Simulation summary

BaVNiP2 [I-4m2], (001)-plane biaxial strain: -2%; SCAN; net spin moment 0.22 Bohr magnetons per atom
Ta2TiVO8 [Cmmm]; HSE06; net spin moment 0.25 Bohr magnetons per atom
Pd6CoAl2 [Fmmm]; r2SCAN (remark: not the ground state); net spin moment 0.25 Bohr magnetons per atom
CoNb [Pm-3m]; MS1; net spin moment 0.91 Bohr magnetons per atom
GdSCl [P4/nmm]; HSE06; net spin moment 2.33 Bohr magnetons per atom
Pt2Ni [Cmcm]; BLYP; net spin moment 0.39 Bohr magnetons per atom
MnHfF6 [Fm-3m], ++−− spin pattern; r2SCAN; net spin moment 0.00 Bohr magnetons per atom
LaNi2S4 [I41/a], ferromagnetically ordered; PBE0; net spin moment 0.14 Bohr magnetons per atom